DFT results

ordered Sn₀.₅Ge₀.₅As in No. 122 by vdW-DF3-opt1 → V/N 25 Å3/atom
MoCu₂ in No. 139 by r²SCAN → D(E) averaged from about 0.2 eV below to about 0.2 eV above EF 0.592 states/eV per atom, mean Fermi speed 5.529 10⁵ m/s, polarization-averaged intraband plasma energy 7.084 eV, Drude ħω_p (ab-plane component) 7.912 eV, ωp ∥ c 5.036 eV, mean ρ0 × λ over crystal directions 6.717 10⁻¹⁶ Ω m²
Sr₄Ga₂Al in No. 166 by BEEF-vdW → formation energy per atom -0.2 eV atom⁻¹
YScO₃ in No. 155 by r²SCAN → lowest ω_opt(Γ) (< 0 if imaginary) 166.6 cm⁻¹, κl,avg (300 K) 7.881 W m-1 K-1, lattice thermal conductivity perpendicular to the c axis at 300 K 8.262 W m-1 K-1, c-axis lattice thermal conductivity at 300 K 7.119 W m-1 K-1, average κL at 300 K (isotopically pure) 7.882 W m-1 K-1; vs observed: YScO3 (cubic sesquioxide, Ia-3): thermal conductivity = 4.1 W/(m K) (single crystal, undoped)
Ti₃VC₃N in No. 38 by WC (remark: doubtful: it includes the strain energy of another functional's geometry) → formation energy per atom -1.2 eV atom⁻¹
BaGa₅ in No. 191 by HSE → theoretical E_gap 0.0 eV
Rh₇Ga in No. 225 by GGA-PBEsol (remark: without LO-TO splitting) → highest optical phonon frequency at Γ 271 cm⁻¹
MgTaIr₂ in No. 47 by PET-MAD-S 1.6 (machine-learned potential) → V/N 16 Å3/atom